- C(ads) on NbSi₂(10-12) (Si termination, O precoverage 11.7 nm⁻²), lateral cell area: 1.53 nm²: rev-vdW-DF2 (remark: the surface itself rearranges; the layer has a lower arrangement that the search missed; may include a further rebuilding of the surface) shortest adsorbate-to-substrate C–Si bond distance 1.80 Å, shortest adsorbate-to-substrate C–Nb bond distance 2.09 Å
- CH₃NHCH₂/CoSi₂(110) with mixed Co/Si termination: rev-vdW-DF2 shortest adsorbate-to-substrate C–Si bond distance 1.94 Å, shortest adsorbate-to-substrate N–Si bond distance 1.99 Å, length of the C–H bond in the adsorbed state 1.10 Å, length of the C–N bond in the adsorbed state 1.49 Å, length of the N–H bond in the adsorbed state 1.04 Å
- CO adsorbed on bare 4H-SiC(11-20), coverage 0.93 per nm², intact: r2SCAN+rVV10 shortest C(adsorbate)-Si(surface) bond length 1.80 Å, shortest O(adsorbate)-Si(surface) bond length 1.72 Å, shortest bond from adsorbed C to substrate C 1.38 Å, largest change in C-O bond length on adsorption 0.225 Å